bilayer of α-In2Se3 (fourfold side down) on α-In2Se3 (fourfold side up) with its upper layer shifted 1/6 of the cell's long diagonal from AcBbA AbBcA stacking, at +2% biaxial strain, sites lettered from the bottom, anions in capitals, AcBbA BcCaB is at 1/3 by r2SCAN+rVV10 (remark: not checked against measurements; a layer's own planes slip at some shifts, so it may keep its form only by symmetry) -> energy relative to AcBbA BcCaB stacking 58.13 meV per unit cell, interlayer spacing between the facing atomic planes 3.393 Å, electrostatic potential step (vacuum above minus below) -11.8 mV